First-principles data

crystal	symmetry	functional	remark	bulk modulus [GPa]
YHfPt2	No. 123	r2SCAN	-	144
Mg2Cd5Te7	No. 160	PET-MAD-S 1.6 (machine-learned potential)	-	37
MnNi6Hg	No. 123	SevenNet-l3i5 (machine-learned potential)	-	149
CuIn3As2S2	No. 115	PET-MAD-S 1.6 (machine-learned potential)	-	60
GdHfN2	No. 166	PET-OMat-S (machine-learned potential)	-	191
Sc3ZrAu2	No. 123	PBEsol	-	96
Au2Ag3	No. 166	EAM (force field)	-	122
Ba5In	No. 123	r2SCAN	-	10
UPt2Si2	I4/mmm	PET-OMat-S (machine-learned potential)	doubtful: the cell is unstable against strain in DFT	146
β′-TiCu4	-	PET-OMat-S (machine-learned potential)	-	137
YRh3B2	No. 191	PBEsol	-	231
Sc2BiS	No. 166	r2SCAN	-	80
CsAcS2	P63/mmc	PBEsol	-	37
B4P3As	No. 38	SevenNet-l3i5 (machine-learned potential)	-	131
Y5N	No. 166	PBEsol	-	56
CuHfNS	No. 166	PET-OMat-S (machine-learned potential)	-	140
Sr2Ag2CoO2Se2	No. 139	PBEsol	-	77
HfMnAu6	No. 12	r2SCAN	-	152
HfV3O6	No. 148	PET-OMat-S (machine-learned potential)	-	150
RbZn4P3	No. 166	PBEsol	-	56
FeNiF6	R-3	SevenNet-l3i5 (machine-learned potential)	-	25
Hf2FeGe	No. 63	MACE-MPA-0 (machine-learned potential)	-	129
BeCd3S4	No. 121	r2SCAN	-	69
AuMnS2	No. 15	MACE-MPA-0 (machine-learned potential)	-	29